DFT results

MS-B86bl predicts that PtCoAs in F-43m, No. 216 has a magnetization M of 0.3 μB/atom.
DFT-r2SCAN gives Au3NbTe4 in Ima2 an atomic volume of 28 Å³ per atom.
HSE06+D3 predicts that SnHf2Se6 in R-3, No. 148 has a theoretical band gap Eg of 0.9 eV.
GFN1-xTB (tight binding) predicts that HgPb4Se5 in R-3m, No. 166 has an atomic volume of 25 Å³ per atom.
HSEsol gives Sb2AsS2 in C2/m, No. 12 (biaxially strained by +1.5% in the (001) plane) a theoretical minimum vertical band gap of 0.725 eV.
PBEsol+SOC predicts that MnSrP in P4/nmm, No. 129 (under 4.5 GPa) has an electronic density of states near the Fermi level (within about 0.2 eV) of 0.606 states/eV per atom, a maximum spin magnetic moment on a single atom of 1.552 Bohr magnetons and a maximum absolute local orbital moment of 0.021 Bohr magnetons.
RPA@r2SCAN gives InAl in Amm2, No. 38 (remark: doubtful: it includes the strain energy of another functional's geometry) an energy relative to the Pmma ordering of 10.78 meV atom⁻¹.
DFT-HSE06 predicts that W2MnMgO8 in P2, No. 3 (uud spin arrangement) has a maximum spin magnetic moment on a single atom of 4.512 Bohr magnetons and a ΔE vs. the calculation with initially parallel spins of -4.221 meV per Mn atom.
PET-OMat-S (machine-learned potential) gives NiCo4Fe in P6/mmm, No. 191 an arithmetic mean of the Voigt and Reuss shear moduli of 62.54 GPa, a Hill Young's modulus EH of 168.4 GPa, a C11 of 315.8 GPa, a C12 of 147.9 GPa, a C13 of 91.87 GPa and a C33 of 352.9 GPa.
DFT-HSE06 gives Sn3Pb4S7 in Imm2, No. 44 ([100] axis strained uniaxially by -4.5%) a strain energy Es of 13.14 meV atom⁻¹ and a stress along the uniaxial loading direction (positive for tension) of -3.418 GPa.
MS2 predicts that Rh8Cu in I4/mmm (at 8 GPa) has an electronic density of states near the Fermi level (within about 0.2 eV) of 1.518 states/eV per atom.
r2SCAN0 gives Sn2PbMgSe4 in P2/m, No. 10 (+3.6% [100]/[010] shear strain) a theoretical band gap Eg of 0.3 eV.